{"formula": "γ-magnesium orthogermanate", "case": "5 GPa", "xc": "HLE17", "electron band mass [m_0]": 0.39}
{"formula": "TaSSe", "case": "sheet, uniaxially strained by +3% along a shortest lattice vector, transverse dimensions unchanged", "xc": "r²SCAN", "remark": "without LO-TO splitting", "ω_max(Γ) [cm^-1]": 357}